Calculated properties

At the r²SCAN level, Si on Al's site next to a vacancy of N in wurtzite AlN (P63mc) (in its lowest form at each charge) (remark: not checked against measurements) shows a lowest eigenvalue of the elastic dipole tensor in charge state +1, with the Fermi level at the VBM (positive for lattice expansion) of -9.9 eV, a P2 (principal elastic dipole components ordered P1 ≤ P2 ≤ P3, positive = expansive), q = +1, EF = E_VBM of -3.9 eV and an elastic dipole tensor, max. principal value (q = +1, EF at VBM, > 0 for expansion) of 4.2 eV. According to r²SCAN, a Be_{C} center in 4H-silicon carbide (P6_3mc, no. 186) (energetically preferred configuration in each charge state) (remark: the same atoms are lower as another defect; the spin is unsure; not checked against measurements) has a lowest eigenvalue of the elastic dipole tensor in charge state 0 (positive for lattice expansion) of 9.5 eV, an intermediate principal elastic dipole component, charge 0 (sign convention: positive = expansive) of 9.5 eV and a maximum eigenvalue of the elastic dipole tensor Pij for q = 0 (positive = expansive) of 20.7 eV. According to HSE, the F_{O}–C_{O} complex in β-gallium oxide (energetically preferred configuration in each charge state) (remark: not checked against measurements) has a lowest eigenvalue of the elastic dipole tensor in charge state -1, with the Fermi level at the VBM (positive for lattice expansion) of 11.8 eV, a P2 (principal elastic dipole components ordered P1 ≤ P2 ≤ P3, positive = expansive), q = -1, EF = E_VBM of 14.7 eV and an elastic dipole tensor, max. principal value (q = -1, EF at VBM, > 0 for expansion) of 14.9 eV. At the r²SCAN level, a vacancy of Hf next to interstitial H in HfSiO4 (I41/amd) (in its lowest form at each charge) (remark: not checked against measurements) shows a lowest eigenvalue of the elastic dipole tensor in charge state -3, with the Fermi level at the VBM (positive for lattice expansion) of 9.8 eV, a P2 (principal elastic dipole components ordered P1 ≤ P2 ≤ P3, positive = expansive), q = -3, EF = E_VBM of 11.7 eV and an elastic dipole tensor, max. principal value (q = -3, EF at VBM, > 0 for expansion) of 20.8 eV. According to HSE, Os on Si's site in β-Si3N4 (P63/m) (in its lowest form at each charge) (remark: the supercell may bias an open shell's anisotropy; not checked against measurements) has a lowest eigenvalue of the elastic dipole tensor in charge state +1, with the Fermi level at the VBM (positive for lattice expansion) of 4.6 eV, a P2 (principal elastic dipole components ordered P1 ≤ P2 ≤ P3, positive = expansive), q = +1, EF = E_VBM of 13.2 eV and an elastic dipole tensor, max. principal value (q = +1, EF at VBM, > 0 for expansion) of 14.3 eV. According to r²SCAN, the F_{O}–C_{Al} complex in sapphire (alumina) (energetically preferred configuration in each charge state) (remark: the supercell may bias an open shell's anisotropy; not checked against measurements) has a lowest eigenvalue of the elastic dipole tensor in charge state +1, with the Fermi level at the VBM (positive for lattice expansion) of -8.5 eV, a P2 (principal elastic dipole components ordered P1 ≤ P2 ≤ P3, positive = expansive), q = +1, EF = E_VBM of -7.3 eV and an elastic dipole tensor, max. principal value (q = +1, EF at VBM, > 0 for expansion) of 14.6 eV. According to r²SCAN, the Sb_{Si}–Ga_{Si} complex in zinc-blende Si0.5Ge0.5 (F-43m, no. 216) (ordered alloy, ground-state structure in each charge state) (remark: not checked against measurements) has a lowest eigenvalue of the elastic dipole tensor in charge state 0 (positive for lattice expansion) of 8.4 eV, an intermediate principal elastic dipole component, charge 0 (sign convention: positive = expansive) of 8.6 eV and a maximum eigenvalue of the elastic dipole tensor Pij for q = 0 (positive = expansive) of 8.8 eV. At the r²SCAN level, a Na_{i} center in rhombohedral perovskite lanthanum aluminate (at the global minimum of its migration energy profile) (remark: rough, as the host's stress is far from linear; not checked against measurements) shows a lowest eigenvalue of the elastic dipole tensor in charge state +1, with the Fermi level at the VBM (positive for lattice expansion) of 13.7 eV, a P2 (principal elastic dipole components ordered P1 ≤ P2 ≤ P3, positive = expansive), q = +1, EF = E_VBM of 16.7 eV and an elastic dipole tensor, max. principal value (q = +1, EF at VBM, > 0 for expansion) of 29.0 eV.